* oxygen vacancy with incorporated nitrogen near the interface between amorphous Al2O3 and the amorphous InGaZnO4 beneath it, d_int = 6.4 Å (in a-InGaZnO4, from interface #1): HSE (remark: one site in one model; a metastable level; this method missed its lab check) Et − Ev (0/-1), a-InGaZnO4 1.49 eV
* near-interface oxygen vacancy in a-SiO2/a-InGaZnO4, structural model 2, 6.4 Å from interface 2 in a-InGaZnO4, coordinated by 2 Ga, 1 In and 1 Zn: TASK (remark: one site in one model; one charge is only metastable; the glass itself may hold the carrier; includes a wider rearrangement of the stack; not converged with the cell's size; a lower structure may be missing; the same calculation in HSE06 missed its lab check) Et − Ev (+2/0), a-InGaZnO4 2.60 eV
* O vacancy in the vicinity of the a-InGaZnO4/a-HfO2 interface, d_int = 1.1 Å (in a-HfO2, from interface #1): HISS (remark: one site in one model; one charge is only metastable; a nearby site is lower; a lower state of another sort isn't counted; a lower structure may be missing; the same calculation in HSE06 missed its lab check) Et − Ev (+2/+1), a-InGaZnO4 3.92 eV